First-principles data

compound, space group, method, result
TiAl2Si2, P-3m1, hybrid DFT (HSE06), theoretical VBM–CBM gap 0.00 eV
Hf-Ti-Zn-Ga compound HfTiZnGa, I4̄m2, DFT-LDA, electronic density of states near the Fermi level (within about 0.2 eV) 0.762 states/eV per atom; mean Fermi velocity ⟨vF⟩ 3.526 10⁵ m/s